DFT-PBEsol predicts that polar orthorhombic (Pca21) HfO2 with Ba on 3.12% of the cation sites and compensating vacancies on 1.56% of the O sites (clamped to the polar phase's (001) plane at +3% biaxial strain, in its own lowest orientation, one quasi-random Hf31BaO63 cell) (remark: not checked against measurements) has a calculated electronic band gap (counting any defect levels) of 3.97 eV.
DD-PBE0 on r2SCAN+rVV10 geometries predicts that Ca-substituted perovskite SrTiO₃ (6 Ca on Sr sites per 8 formula units) (one quasi-random cell, stress-free, space group P42mc) (remark: not checked against measurements) has a calculated electronic band gap of 3.90 eV.
hybrid DFT (HSE06) predicts that tetragonal (P42/nmc) Hf0.5Zr0.5O2 with Ge on 9.38% of the cation sites (stress-free, one quasi-random Zr15Hf14Ge3O64 cell) (remark: not checked against measurements; the tetragonal cell is distorted, and is tetragonal only on average) has a calculated electronic band gap (counting any defect levels) of 5.92 eV.
hybrid DFT (HSE06) gives monoclinic (P21/c) HfO2 with Sn on 6.25% of the cation sites (stress-free, one quasi-random Hf30Sn2O64 cell) (remark: not checked against measurements) a calculated electronic band gap (counting any defect levels) of 5.38 eV.
HSE06 on r2SCAN+rVV10 geometries gives wurtzite Al0.75Sc0.25N with O on 6.25% of the anion sites and compensating vacancies on 2.08% of the cation sites ((0001) film at -2% biaxial strain, one quasi-random Al35Sc12N45O3 cell) (remark: this method missed its lab check) a calculated electronic band gap (counting any defect levels) of 4.66 eV.
HSE06 on r2SCAN+rVV10 geometries predicts that monoclinic P21/c HfO₂ with 6.25% cation-site Y doping and 1.56% of O sites vacant for charge compensation (clamped to the polar phase's (001) plane at -2% biaxial strain, in its own lowest orientation, one quasi-random Hf30Y2O63 cell) (remark: not checked against measurements) has a calculated electronic band gap (counting any defect levels) of 5.14 eV.
DD-PBE0 on r2SCAN+rVV10 geometries predicts that rutile TiO₂–SiO₂ with (101) superlattice ordering (2 and 2 cation planes in turn, stress-free, space group P21/c) (remark: not checked against measurements) has a calculated electronic band gap of 3.62 eV.
DFT-PBEsol gives monoclinic (P21/c) ZrO2 with Ce on 12.5% of the cation sites, with the dopants filling adjacent cation planes in turn, normal to the polar phase's c axis (stress-free, Zr28Ce4O64 cell) (remark: not checked against measurements) a calculated electronic band gap (counting any defect levels) of 2.10 eV.
hybrid DFT (HSE06) gives monoclinic (P21/c) Hf0.5Zr0.5O2 with Ce on 12.5% of the cation sites (stress-free, one quasi-random Hf14Zr14Ce4O64 cell) (remark: not checked against measurements) a calculated electronic band gap (counting any defect levels) of 4.09 eV.
DFT-PBEsol predicts that antipolar o-Hf₀.₅Zr₀.₅O₂ (Pbca) with 6.25% Gd cation substitution compensated by 1.56% vacancies on the O sublattice (clamped to the polar phase's (001) plane at 0% biaxial strain, in its own lowest orientation, one quasi-random Hf15Zr15Gd2O63 cell) (remark: not checked against measurements; 4f levels left out) has a calculated electronic band gap (counting any defect levels) of 3.50 eV.
DD-PBE0 on r2SCAN+rVV10 geometries gives perovskite SrTiO3 with 1 Zr for Ti in 4 formula units ((110) film at -2% biaxial strain, space group P1) (remark: not checked against measurements; for one orientation of the dopants) a calculated electronic band gap of 4.00 eV.
HSE06 on r2SCAN+rVV10 geometries predicts that Zn and Zr co-doped wurtzite GaN (16.7% and 16.7% of cation sites, respectively) (stress-free, one quasi-random Ga32Zn8Zr8N48 cell, lowest unconstrained path found for polarization reversal in 48 formula units) has a calculated electronic band gap (at the transition state) of 2.64 eV.